PBEsol ΔSCF on r2SCAN+rVV10 geometries gives a surface Ta atom (bonded to 5 N, and to Ga of the adsorbate; 0.7 Å below the adsorbate-free surface's top heavy atom) beside reacted GaCl3 (split into Cl2Ga (on Ta) and Cl (on Ta)) on distorted form of the adsorbate-free c-TaN(100) surface (surface coverage 0.65 nm⁻²) (remark: its lab check passed, but had no case like this; the thin slab distorts; the surface is metastable, as it has a lower form; the slab is probably too thin, so it may be 0.4 eV off; its calibration, in a metal, may not carry over; other products may be lower) a Ta 4f7/2 core-level binding energy (CLBE, Fermi-level reference, aligned to one measured peak) of 23.52 eV.